N<sub>2</sub>O(ad) on an Ir(111) slab preloaded with 3.1 acac ligands per nm², 1.61 nm² cell, acac: acetylacetonate
functional: optB88-vdW//rev-vdW-DF2
remark: the layer has a lower arrangement that the search missed; the search may have missed a lower arrangement of the layer; a rough estimate, and no saddle
barrier to passage of the molecule through the surface layer, measured from the gas phase: 0.27 eV

adsorbed H<sub>2</sub> on RhAl(110) (mixed Al/Rh termination, I precoverage 4.9 nm⁻²), cell cross-section 1.01 nm^2
functional: rev-vdW-DF2
remark: a rough estimate, and no saddle
barrier to passage of the molecule through the surface layer, measured from the gas phase: 0.37 eV